Li2VF6 in Pnma
functional: r²SCAN+rVV10
G: 22 GPa
Young modulus: 54 GPa

zeta-vanadia in C2/m
functional: r²SCAN+rVV10
G: 40 GPa
Young modulus: 101 GPa

SrAgAs in F4̄3m
functional: GGA-PBEsol
G: 11 GPa
Young modulus: 32 GPa

MoB₂O₆ in C2
functional: r²SCAN+U
G: 41 GPa
Young modulus: 100 GPa

Mg₃₀SnSe₃₂ in Amm2
functional: r²SCAN+rVV10
G: 45 GPa
Young modulus: 110 GPa

FeNiPt2 in P4/mmm
functional: r2SCAN meta-GGA
G: 104 GPa
Young modulus: 272 GPa

RbSc₄As₃Te₂ in R3̄m
functional: r2SCAN meta-GGA
G: 37 GPa
Young modulus: 92 GPa

CsIn₂Sb₃ in Pm
functional: r²SCAN+rVV10
G: 13 GPa
Young modulus: 34 GPa

VSbO₅ in Cc
functional: r²SCAN+U
G: 85 GPa
Young modulus: 214 GPa

lead hafnate (PbHfO₃) in Pbam
functional: r2SCAN meta-GGA
G: 79 GPa
Young modulus: 198 GPa

Ba₅Pa₄O₁₅ in P3̄c1
functional: r2SCAN meta-GGA
G: 48 GPa
Young modulus: 123 GPa

MgAlVO₄ in P4₁22
functional: r2SCAN meta-GGA
G: 90 GPa
Young modulus: 234 GPa

CsSi₂BO₆ in I4₁/acd
functional: r2SCAN meta-GGA
G: 56 GPa
Young modulus: 140 GPa

ScGaTe3 in Pnma
functional: r2SCAN meta-GGA
G: 15 GPa
Young modulus: 37 GPa

Ti2Ge in P63/mmc
functional: r2SCAN meta-GGA
G: 83 GPa
Young modulus: 208 GPa

BaPd₂Zn₂ in I4/mmm
functional: r2SCAN meta-GGA
G: 21 GPa
Young modulus: 57 GPa

NaCaAu₂As₂ in P3̄m1
functional: r2SCAN meta-GGA
G: 21 GPa
Young modulus: 56 GPa

La₁₆Ti₁₅ReGe₁₆ in I4̄2m
functional: r2SCAN meta-GGA
G: 39 GPa
Young modulus: 97 GPa

Ge₅Nb₁₂SiTe₂₄ in P1̄
functional: r²SCAN+rVV10
G: 25 GPa
Young modulus: 62 GPa

K₁₁Zr₂₄N₃₆ in P3̄1m
functional: r2SCAN meta-GGA
G: 75 GPa
Young modulus: 189 GPa

MgAl₂GeAs₄ in Pmn2₁
functional: r²SCAN+rVV10
G: 35 GPa
Young modulus: 90 GPa

Sr₃AcMnFeTi₂O₁₂ in I4₁/amd
functional: r2SCAN meta-GGA
G: 109 GPa
Young modulus: 271 GPa

CH₃NH₃TlGe₂Cl₆ in P1
functional: r²SCAN+rVV10
G: 5 GPa
Young modulus: 13 GPa

YZn in Cmcm
functional: r2SCAN meta-GGA
G: 31 GPa
Young modulus: 80 GPa